DFT-r2SCAN predicts that Zr4Nb2Au3C3 [C2/c] has a plasma frequency of 2.86 eV, a rms Fermi velocity of 2.94 ×10⁵ m/s, a resistivity times mean free path of 19.9 ×10⁻¹⁶ Ω m², a lowest plasma frequency of 1.65 eV, a highest plasma frequency of 3.42 eV and a resistivity times mean free path along best axis of 14.7 ×10⁻¹⁶ Ω m². DFT-r2SCAN gives Sn2AuP [R3m, rhombohedral] a plasma frequency of 6.66 eV, a rms Fermi velocity of 11.0 ×10⁵ m/s, a resistivity times mean free path of 12.7 ×10⁻¹⁶ Ω m², a lowest plasma frequency of 6.25 eV, a highest plasma frequency of 7.41 eV and a resistivity times mean free path along best axis of 10.6 ×10⁻¹⁶ Ω m². DFT-r2SCAN gives Pd8Sb2P [C2/m, monoclinic] a plasma frequency of 4.18 eV, a rms Fermi velocity of 5.30 ×10⁵ m/s, a resistivity times mean free path of 16.0 ×10⁻¹⁶ Ω m², a lowest plasma frequency of 2.81 eV, a highest plasma frequency of 5.25 eV and a resistivity times mean free path along best axis of 11.1 ×10⁻¹⁶ Ω m². DFT-r2SCAN gives Al11Ta4Ti9 [Cmmm, orthorhombic] a plasma frequency of 2.83 eV, a rms Fermi velocity of 3.09 ×10⁵ m/s, a resistivity times mean free path of 20.8 ×10⁻¹⁶ Ω m², a lowest plasma frequency of 2.51 eV, a highest plasma frequency of 3.32 eV and a resistivity times mean free path along best axis of 15.5 ×10⁻¹⁶ Ω m².